Formula	Space group	System	Method	Remark	Result	experiment
ordered Ba0.5Sr0.5NbO3	#123	-	r²SCAN	-	cell parameter a 4.066 angstrom; cell parameter along the c axis 8.144 angstrom; density ρ 6.248 g/cm3; avg. NN distance rNN 2.193 angstrom; mean nearest-neighbour (NN) distance of strontium for a coordination number of 12 2.851 angstrom	-
α-Ga2O3	R-3c	(0001) surface, 6.7 Å film	r²SCAN	-	surface energy γ 1.19 J/m2	-
WMoN	#74	-	GGA-PBE	-	volume per atom 12.3 Å^3/atom	-
HfNb2CN2	#164	B incorporated on the C sublattice, on 1 of 4 sublattice sites	GGA-PBEsol	-	substitutional energy 0.11 eV	-
HfPt2S6	#162	two-dimensional (2D) nanosheet, 2 monolayers	GGA-PBEsol	-	electron affinity χ 4.71 eV	-
MnP-type NiSi	Pnma	(100) surface, 5.2 Å film	PET-OMat-S (machine-learned potential)	-	surface energy γ 1.96 J/m2	-
ordered Ba0.5Ca0.5H2GeO4	#82	-	PBEsol+D3(BJ)	-	calculated electronic band gap 4.20 eV	-
ordered Rb4Sn0.5Ge0.5S4	#216	-	GGA-PBEsol	-	E_form -0.97 eV atom⁻¹	-
Fe2Ni3	R-3m	-	MACE-MPA-0 (machine-learned potential)	-	lowest optical phonon frequency at Γ (imaginary shown as negative) 74.98 1/cm	-
Co3NiSi8	#139	Fe incorporated on the Ni sublattice, on 1 of 4 sublattice sites	SevenNet-0 (machine-learned potential)	-	substitutional energy -0.03 eV	-
wurtzite AlP	P63mc	Sn substituting for Al, 5.56% Sn	LDA	-	cell parameter a 3.862 angstrom; cell parameter along the c axis 6.297 angstrom; average distance from the impurity site to the 4 nearest atoms 2.526 angstrom; relative change in volume per atom 1.222 %	-
CaBeTiPb2	P4/nmm	(100) surface, 4.5 Å film	r²SCAN	-	E_vac − EF 3.80 eV	-
Fe2PtNi	#10	Al incorporated on the Fe sublattice (next to 6 Fe, 4 Ni and 2 Pt), on 1 of 16 sublattice sites	GGA-PBE	-	cell parameter a 4.477 angstrom; cell length b 2.673 angstrom; cell parameter along the c axis 4.525 angstrom; average distance from the impurity site to the 12 nearest atoms 2.649 angstrom; relative change in volume per atom 0.212 %	-
MoVS4	#164	Br incorporated on the S sublattice (site 4 of 4), 12.5% Br-doped	PBE+D3(BJ)	-	cell parameter a 3.151 angstrom; cell parameter along the c axis 24.10 angstrom; average distance from the impurity site to the 3 nearest atoms 2.661 angstrom; relative change in volume per atom 2.330 %	-
ordered Ba0.5Sr0.5Cu2O2	#119	-	GGA-PBEsol	-	electron effective mass m* 0.36 m0	-
SiGe	P3m1	(11-20) surface, 7.9 Å film, hydrogen-capped	HSE06@PBE	-	electron affinity χ 3.17 eV	-
AlCu(001) surface	#59	t_film = 5.2 Å	PBE+D4	-	E_vac − EF 3.82 eV	-
ordered Sr0.25Ca0.75O(010) surface	#12	t_film = 5.2 Å	HSE06@PBE	-	electron affinity χ 1.59 eV	-
HfS2	-	two-dimensional (2D) nanosheet	HSE	-	electron affinity χ 5.62 eV	-
Ba2LaNbO6	C2/m	Cl substituting for O (5-fold site), 8.33% Cl	GGA-PBEsol	-	cell parameter a 10.71 angstrom; cell length b 6.012 angstrom; cell parameter along the c axis 6.146 angstrom; mean nearest-neighbor distance dNN of the dopant site 2.619 angstrom; relative change in volume per atom 5.631 %	-
AgScS2(11-20) surface	#160	t_film = 3.8 Å	GGA-PBE	-	avg. NN distance rNN 2.453 angstrom; vertical distance between the film's topmost and bottommost nuclei 2.326 angstrom; minimum atomic pair distance r_min 2.428 angstrom	-
BiSbSeTe2	#10	two-dimensional (2D) nanosheet, 2 monolayers	HSE	-	electron affinity χ 4.44 eV	-
Ga4AlP2As3	R3m	(11-20) surface, 7.8 Å film	GGA-PBE	doubtful: it includes the strain energy of another functional's geometry	surface energy γ 0.64 J/m2	-
wurtzite GaAs	P63mc	(10-10) surface, 13.9 Å film	PBE+D3(BJ)	-	VBM depth below vacuum 4.70 eV	GaAs (F-43m): ionisation energy = 5.47 eV (vacuum-cleaved surface)
Ga4AlAs5	Imm2	(100) surface, 8.1 Å film	HSE06@PBE	-	calculated electronic band gap 1.64 eV	Al0.2Ga0.8As (alloy, F-43m): band gap = 1.7 eV (film, host layers of quantum well solar cell)
Rh6B2Sn5	#189	O incorporated on the B sublattice (site 1 of 2), on 1 of 4 sublattice sites	GGA-PBEsol	-	substitutional energy 1.88 eV	-
CuPt-ordered In0.5Ga0.5Sb(11-20) surface	#160	t_film = 4.4 Å	GGA-PBE	doubtful: it includes the strain energy of another functional's geometry	surface energy γ 0.29 J/m2	-
WMo2(001) surface	#69	t_film = 13.3 Å	GGA-PBEsol	-	E_vac − EF 4.65 eV	-
ordered Hf0.25Zr0.75O2	#25	Nb incorporated on the Zr sublattice (site 2 of 2), on 1 of 6 sublattice sites	optB88-vdW	-	total spin magnetic moment of the cell 0.999 μB; maximum spin magnetic moment on a single atom 0.796 μB	-
In2AlBO6	R32	-	MACE-MPA-0 (machine-learned potential)	-	bulk modulus B0 139 GPa	-
reidite (ZrSiO4)	#88	In incorporated on the Zr sublattice, 25% In-doped	r²SCAN	-	calculated largest spacing between adjacent energy levels near the Fermi level 4.448 eV; calculated occupied-unoccupied gap 0.000 eV	undoped ZrSiO4 (body-centred tetragonal, I41/amd): band gap = 6.5 eV (approximate experimental value)
Ru	Fm-3m	(111) surface, 8.8 Å film	r²SCAN	-	average DOS within approximately ±0.2 eV of the Fermi level 1.632 states/eV per atom	-